DFT results

* K10Au2AsP3 [P3m1, trigonal]: revPBE energy of mixing from K5AuAs2 and K5AuP2 in the P63/mmc structure -0.079 meV/atom